First-principles data

orthorhombic ScZr₂PdCu₂Al₃ (space group Amm2) was studied in HSE06, where its electronic DOS in a window of about ±0.2 eV centered on the Fermi energy equals 0.461 states/eV per atom.
Within r2SCAN, cubic YLaAgCu (space group F4̄3m) is found to have an electronic DOS in a window of about ±0.2 eV centered on the Fermi energy of 0.679 states/eV per atom, a ħω_p (directional average) of 4.813 eV and a mean ρ_0 × λ over crystal directions of 12.33 10⁻¹⁶ Ω m².
Within HSE06, cubic W₆SiAs (space group Pm3̄) (cell parameters taken from V₆SiAs) is found to have an electronic DOS in a window of about ±0.2 eV centered on the Fermi energy of 0.305 states/eV per atom.
Within r2SCAN+SOC, hexagonal Sc₂ZnC (space group P6₃/mmc) is found to have an electronic DOS in a window of about ±0.2 eV centered on the Fermi energy of 0.850 states/eV per atom.
tetragonal NiCo₂Al₃ (space group P4/mmm) was studied in MS-B86bl, where its electronic DOS in a window of about ±0.2 eV centered on the Fermi energy equals 0.553 states/eV per atom.
hexagonal Nb₅CN₄ (space group P6̄m2) was studied in LDA, where its electronic DOS in a window of about ±0.2 eV centered on the Fermi energy equals 0.311 states/eV per atom.
Within PBEsol, rhombohedral AgGaTe₂ (space group R3m) (cell parameters taken from AgInTe₂) is found to have an electronic DOS in a window of about ±0.2 eV centered on the Fermi energy of 0.281 states/eV per atom and a Fermi-surface average of v_F of 3.398 10⁵ m/s.
Experiment gives MnPd2In (Fm-3m) an ordered moment of 4.3 μB (cubic, for Mn, 4.2 K). Within r2SCAN, L21 MnPd₂In is found to have an electronic DOS in a window of about ±0.2 eV centered on the Fermi energy of 0.408 states/eV per atom, a Fermi-surface average of v_F of 8.581 10⁵ m/s, a spin polarization near the Fermi level of -17.30 % and a largest local spin magnetic moment μ_spin of 4.311 μ_B.
Within r2SCAN, tetragonal RhPdZnAl (space group P4mm) (at p = 6 GPa) is found to have an electronic DOS in a window of about ±0.2 eV centered on the Fermi energy of 0.276 states/eV per atom and a Fermi-surface average of v_F of 6.461 10⁵ m/s.
Within optB88-vdW, B19 MoRh (space group Pmma) is found to have an electronic DOS in a window of about ±0.2 eV centered on the Fermi energy of 0.835 states/eV per atom and a Fermi-surface average of v_F of 4.907 10⁵ m/s.
Within PBEsol, hexagonal Ni₃In₂Sn (space group P6/mmm) is found to have an electronic DOS in a window of about ±0.2 eV centered on the Fermi energy of 0.538 states/eV per atom, a Hill shear modulus of 52.29 GPa, an isotropic Young's modulus in the Voigt–Reuss–Hill (VRH) scheme of 137.6 GPa, an elastic modulus C11 of 204.6 GPa, an elastic modulus C12 of 116.0 GPa and an elastic modulus C13 of 65.98 GPa.
Within rev-vdW-DF2, YZnSn2 (space group P4/nmm) is found to have an electronic DOS in a window of about ±0.2 eV centered on the Fermi energy of 0.425 states/eV per atom.
trigonal Nb₄Ru₂Mo₃ (space group P3̄m1) was studied in LDA, where its electronic DOS in a window of about ±0.2 eV centered on the Fermi energy equals 0.663 states/eV per atom.
2H-TaS2 (space group P63/mmc) (+3% uniaxial strain along [1-100], other dimensions held) was studied in rev-vdW-DF2, where its electronic DOS in a window of about ±0.2 eV centered on the Fermi energy equals 0.824 states/eV per atom, its strain energy equals 10.75 meV atom⁻¹ and its uniaxial stress (tension positive) equals 5.821 GPa.
RuIrGeSi (space group P4mm) was studied in HSE06, where its electronic DOS in a window of about ±0.2 eV centered on the Fermi energy equals 0.326 states/eV per atom and its Fermi-surface average of v_F equals 6.889 10⁵ m/s.
Within PBEsol+SOC, TiRhAg2 (space group I4/mmm) is found to have an electronic DOS in a window of about ±0.2 eV centered on the Fermi energy of 0.421 states/eV per atom and a Fermi-surface average of v_F of 3.999 10⁵ m/s.
trigonal LiMn₃S₄F₂ (space group P3̄m1) (+2% uniaxial strain parallel to [112̄0]) was studied in r2SCAN, where its electronic DOS in a window of about ±0.2 eV centered on the Fermi energy equals 0.255 states/eV per atom, its spin polarization near the Fermi level equals 96.37 % and its largest local spin magnetic moment μ_spin equals 4.146 μ_B.
rhombohedral V₂C (space group R3̄m) (cell parameters taken from Mo₂C) was studied in HSE06, where its electronic DOS in a window of about ±0.2 eV centered on the Fermi energy equals 0.623 states/eV per atom and its Fermi-surface average of v_F equals 2.391 10⁵ m/s.
Within r2SCAN, monoclinic ordered W₀.₅Mo₀.₅Al (space group Pm) is found to have an electronic DOS in a window of about ±0.2 eV centered on the Fermi energy of 0.470 states/eV per atom, a ħω_p (directional average) of 5.214 eV and a mean ρ_0 × λ over crystal directions of 10.92 10⁻¹⁶ Ω m².
IrAl2 (space group Immm) was studied in r2SCAN, where its electronic DOS in a window of about ±0.2 eV centered on the Fermi energy equals 0.169 states/eV per atom, its Fermi-surface average of v_F equals 8.336 10⁵ m/s, its ħω_p (directional average) equals 4.796 eV and its mean ρ_0 × λ over crystal directions equals 18.78 10⁻¹⁶ Ω m².
Within SCAN, NaLiTlSb (space group R3m) is found to have an electronic DOS in a window of about ±0.2 eV centered on the Fermi energy of 0.104 states/eV per atom.
monoclinic MoGaOBr₄ (space group C2) (cell parameters taken from MoGaOCl₄) was studied in rVV10, where its electronic DOS in a window of about ±0.2 eV centered on the Fermi energy equals 0.090 states/eV per atom, its spin polarization near the Fermi level equals 6.21 % and its largest local spin magnetic moment μ_spin equals 0.436 μ_B.
Within optB88-vdW, cubic ordered Cs₀.₅Rb₀.₅VP₂ (space group F4̄3m) is found to have an electronic DOS in a window of about ±0.2 eV centered on the Fermi energy of 0.495 states/eV per atom, a Hill shear modulus of 2.27 GPa, an isotropic Young's modulus in the Voigt–Reuss–Hill (VRH) scheme of 6.69 GPa, an elastic modulus C11 of 46.80 GPa, an elastic modulus C12 of 45.46 GPa and an elastic modulus C44 of 4.79 GPa.
BaMg2Cu2 (space group I4/mmm) (-0.75% uniaxial strain along [001]) was studied in HSE06, where its electronic DOS in a window of about ±0.2 eV centered on the Fermi energy equals 0.464 states/eV per atom, its strain energy equals 0.168 meV atom⁻¹ and its uniaxial stress (tension positive) equals -0.146 GPa.